Computed values

| Formula | Space group | Method | Remark | Drude plasma frequency squared, (ħω_p,D)² [eV²] |
|---|---|---|---|---|
| Pt7Cu | Fm-3m | RPBE | not checked against measurements | 48.3 |